First-principles data

| Crystal | Symmetry | Case | Method | Density of states within about 0.4 eV of the Fermi energy [states/eV per atom] | Near-EF spin polarization [%] | net spin magnetization integrated over the cell [μ_B] | Maximum site-projected spin moment [μ_B] |
|---|---|---|---|---|---|---|---|
| Hf2S3Se3V | No. 1 | neutral Va_Se defect (site 2 of 3), 36-atom simulation cell | DFT (LDA) | 0.384 | 60.35 | 5.962 | 1.510 |
| cubic perovskite SrFeO3 | Pm-3m | Mn substituting for Fe, 1 in 8 | DFT-PBEsol | 0.276 | -11.03 | 26.89 | 2.712 |